First-principles data

Formula; Space group; Case; Functional; Remark; Result
gaseous nPr; -; name: propyl radical; ωB97M-V without VV10//ωB97X-D3(BJ); not checked against measurements; isotropic static electronic polarizability 6.06 Å³
NH on unpassivated, bare Cu(111); -; coverage 1.14 per nm², intact; r2SCAN+rVV10; this method missed its lab check; adsorption energy (negative if bound) -3.84 eV
decomposition of surface-bound CHCO to surface-bound CHC and O on Rh(111) with 6.0 coadsorbed CH3C per nm²; -; 1.01 nm² cell; RPBE//rev-vdW-DF2; not checked against measurements; energy of reaction with all species adsorbed separately 1.13 eV
an extra F atom in amorphous Ti37Al27C36; -; in one cell, at the highest saddle of the easiest endless path, with nearby atoms Al 1.78, Ti 2.06, Al 2.21 Å away, without zero-point energy; RPBE on rescaled r2SCAN geometries; "not checked against measurements; for H in metallic glasses such barriers are mostly above the measured ones; a learned potential made the glass"; energy barrier to permeation per permeating atom measured from gas-phase F2 -2.03 eV
aluminum-doped germanium (Fd-3m) with a substitutional dopant concentration of 8.1×10²⁰ cm⁻³ (1.85 at.%); -; periodic array of neutral dopants, at the undoped r2SCAN lattice, no spin-orbit coupling, conduction band edge taken at L; HSE06 on r2SCAN geometries; "this method missed its lab check; the band edge that is followed isn't the host's outermost in this method"; calculated doped-minus-undoped band gap difference using the host-like band edges -0.043 eV
OSG (SiCOH) with a Si-CH2-Si to Si-O-Si ratio of 1:3 (Si32C16O48H32 cell); -; reaction Si-O + HBr → Si-Br + H-O of one molecule with one Si-O bond, at one 1.62 Å bond picked for a low product, with the attacked Si bonded to 4 O, and the leaving O to 2 Si at an angle of 131° to the bond; r2SCAN+rVV10; "the glass is a bond-switching model; the highest of 2 saddles; rough, as the saddle's unstable mode wasn't resolved"; ZPE correction to the TS energy (relative to the gas-phase molecule and the empty glass) 0.13 eV
opening of the adsorbed cyclo[CCCHCHCH] ring into CHCHCHCC* on Si-terminated CoSi2(111); -; -; harmonic transition-state theory on r2SCAN+rVV10//rev-vdW-DF2; the same calculation in rev-vdW-DF2 missed its lab check on barriers; "log10 k_fwd (s⁻¹) at 200 °C -3.4; log10 k_fwd (s⁻¹) at 300 °C -0.5; log10 k_fwd (s⁻¹) at 400 °C 1.6; log10 of the reverse rate constant in s⁻¹ at 300 °C 3.9"
a-InGaO (In:Ga = 2:1); -; "O atom (of a hydroxyl; neighbours In at 2.17 Å (which has 6 O), In at 2.21 Å (6 O), In at 2.34 Å (6 O); H at 1.007 Å; 1.01 Å from the defect) at interstitial H (charge -1; as a hydroxyl; nearest metals In at 2.4 Å, In at 2.6 Å, In at 2.7 Å, In at 2.8 Å and Ga at 3.1 Å)"; HSE06 ΔSCF on r2SCAN geometries; "a learned potential made the glass; metals trap two of the electrons, and in HSE06 such forms are almost never as stable as charge +1; without the cell's charged background, about 0.2 eV higher per unit of positive charge"; O 1s XPS binding energy shift vs. the mean over O atoms in the defect-free film 1.31 eV
rearranged OH-terminated amorphous SiO2 with 2.8 OH/nm² replaced by Cl; -; 1.45 nm² cell; r2SCAN+rVV10; "a rebuilt layer, which a real surface needn't reach; from a provisional projection; one patch of a glass that a learned potential made"; "bond-averaged Cl-Si ICOHP for added Cl atoms with Si coordination number 1 -8.44 eV; ICOBI bond index of the Cl–Si bonds, averaged over added Cl with Si coordination number 1 0.93"
low-density non-crystalline InGaZnO4 (mass density 4.75 g/cm³); -; O atom (bonded to 1 Ga and 2 Zn at 1.81 to 1.92 Å), defect-free, quenched sample 5; r2SCAN with semicore states; "such values missed their lab check; a learned potential made the glass"; ¹⁷O C_Q 6.10 MHz
gas-phase dissociation Rh(EtCp)(C2H4)⁺ → Rh(C2H4)⁺ + EtCp; -; -; ωB97M-V//ωB97X-D3(BJ); not checked against measurements; dissociation energy (T = 0 K) 3.75 eV
zinc-blende GaP; F-43m; In on Ga's site, neutral, 1e20 defects/cm³, 300 K, relaxation-time approximation; PBEsol (partly with r2SCAN force constants) + T-matrix and Boltzmann transport; the same calculation in r2SCAN missed its lab check; "vibrational frequency below which modes carry 50% of the phonon heat flux 1.6 THz; Λph at 50% cumulative κph 550 nm"
dissociative electron capture by CH3CF2 in the gas phase giving CF2 + CH3⁻; -; parent molecule: 1,1-difluoroethyl radical; B2GP-PLYP-D3(BJ)//ωB97X-D3(BJ); not checked against measurements; thermochemical onset at 0 K 2.65 eV
free-standing fluorite (Fm-3m) CeO2(111) slab with 5 cation layers; -; with 3 H2O taken up on each face per 51 Å² cell; one-shot HSE06 on r2SCAN+rVV10 orbitals and geometries; "not checked against measurements; sensitive to the arrangement of H; one-shot gaps come out too wide in this compound; the k-mesh can miss a band edge"; "electron affinity (EA) at the higher-vacuum-level face 2.70 eV; EA (lower-vacuum-level face) 2.27 eV; calculated Eg (counting any surface states) 4.4 eV"
free-standing (100) slab of polar orthorhombic (Pca21) Hf0.5Zr0.5O2 with 6 cation layers; -; polar axis c, Hf and Zr in alternate planes, at +3% biaxial strain, bare; r2SCAN+rVV10; "not checked against measurements; it may have no barrier to the lower form; only metastable"; "in-plane surface stress τ in the direction of the 5.19 Å cell vector (positive in tension) -3.63 N/m; surface stress τ transverse to the 5.19 Å unit-cell edge (τ > 0 tensile) -2.54 N/m; shear surface stress abs(f12) (axis 1 along the 5.19 Å lattice vector) 1.22 N/m"
Al(CH3CH(CH2)CH3)2(MeC(NMe)2)* dissociation to Al(CH3CH(CH2)CH3)(MeC(NMe)2)* + CH3CH(CH2)CH3* on Al/Sc-terminated Al3Sc(111); -; Me-amd: N,N'-dimethylacetamidinate; rev-vdW-DF2; this method missed its lab check; "energy barrier for the surface reaction from the adsorbed initial state 0.67 eV; transition-state energy referenced to the vapor-phase reactant -0.92 eV"
SiClF2(ads) → SiClF(ads) + F(ads) on Si-terminated Mo3Si(110); -; -; RPBE//rev-vdW-DF2; not checked against measurements; energy of reaction with all species adsorbed separately 0.37 eV
reaction CH2C(C)NCHC* + O* → CHC(C)NCHC* + OH* on the Ni(111) surface; -; -; r2SCAN+rVV10//rev-vdW-DF2; the same calculation in rev-vdW-DF2 missed its lab check; reaction barrier referenced to the separately adsorbed reactants 1.29 eV
the reaction CH3CHCH* → CH2CHCH* + H* on N/Ti-terminated TiN(100); -; -; RPBE//rev-vdW-DF2; -; energy barrier for the surface reaction from the adsorbed initial state 1.53 eV
Hf0.5Zr0.5O2/SiO2 on Si(001); -; "Si atom (bonded to 4 Si at 2.32 to 2.38 Å; 1.8 Å into the Si from the Si/SiO2 interface at the channel's lower face) in a stack"; HSE06 ΔSCF; "atoms' shifts narrowly missed their lab check; one small model of the interface; the frozen core made Si's shifts 12% too large in test molecules"; Si 2p CLS vs. mean BE inside the Si -0.17 eV
hydroxyl-terminated α-Al2O3(0001), 15.3 bridging OH per nm²; -; "reaction O-H* + O-GaEt2* → (O)2GaEt* + C2H6 (later ligand exchange; following O-H* + GaEt3 → O-GaEt2* + C2H6; the grafted Ga is bonded to one O and one OH of the surface), 1.37 nm² cell"; transition-state theory on RPBE//r2SCAN+rVV10; r2SCAN+rVV10 missed its lab check on barriers; "log10 k (k in s⁻¹) at 100 °C 0.4; log10 k (k in s⁻¹) at 200 °C 3.0; log10 k (k in s⁻¹) at 300 °C 4.7; log10 k (k in s⁻¹) at 400 °C 5.9"
amorphous In-Ga oxide (In:Ga = 1:1); -; "O atom (bonded to 2 In and 1 Ga; 2.58 Å from the defect) at interstitial H (charge +1; as a hydroxyl; nearest metals Ga at 2.4 Å, Ga at 2.5 Å, In at 2.5 Å, In at 2.6 Å and Ga at 3.1 Å)"; DFT-r2SCAN; "such values missed their lab check; a learned potential made the glass"; "¹⁷O C_Q 5.02 MHz; electric field gradient asymmetry parameter 0.17"
H atom elimination from CHBrI2 upon gas-phase electron capture to leave the CBrI2⁻ anion; -; -; ωB97M-V//ωB97X-D3(BJ); not checked against measurements; thermochemical onset at 0 K 1.58 eV
Pt/1H-WSe2 free-standing monolayer with two adjacent top-face Se monovacancies (one Pt atom); -; where it lands from above; r2SCAN+rVV10; this method missed its lab check; z (mid-plane of the sheet = 0) 1.73 Å